When an antipolar Pbca HfO2 (001) slab in vacuum (5 cation layers) (orientation given in the axes of a 10.0 × 5.2 × 5.0 Å cell, both faces clean) is calculated with r²SCAN on r²SCAN+rVV10 geometries (remark: not checked against measurements; it may have no barrier to the lower form; only metastable), the surface energy σ (mean of both faces) is 1.93 J/m2, the energy above the bulk monoclinic (P21/c) polymorph is 670.5 meV per cation and the abs(E_vac(top face) − E_vac(bottom face)) is 0.00 eV.
We ran LDA on r²SCAN+rVV10 geometries on a vacuum-separated Hf0.5Zr0.5O2 (001) slab containing 8 cation planes and constructed from the tetragonal structure (space group P42/nmc) (2 O replaced (2 F for each) per 26 Å² surface cell per side, layer-by-layer Hf/Zr ordering, indices of the 3.6 × 3.6 × 5.2 Å bulk cell) (remark: not checked against measurements; it may have no barrier to the lower form; only metastable) and found that its surface energy σ (mean of both faces, relative to the crystal and free HF and H2O at 0 K) is -0.97 J/m2, its formation energy relative to bulk monoclinic P21/c and gas-phase HF and H2O at 0 K is -110.5 meV per cation, its surface reaction energy for HF on the bare film, per O swapped for 2 F with H2O eliminated (negative if downhill) is -2.148 eV and its abs(E_vac(top face) − E_vac(bottom face)) is 0.04 eV.